Crystal & Method & Remark & Forward barrier Ea,fwd, referenced to the adsorbed reactant [eV] \\
\hline
surface reaction CoI(ads) → Co(ads) + I(ads) on Si-terminated CoSi₂(111) & optB88-vdW//rev-vdW-DF2 & the same calculation in rev-vdW-DF2 missed its lab check & 0.33 \\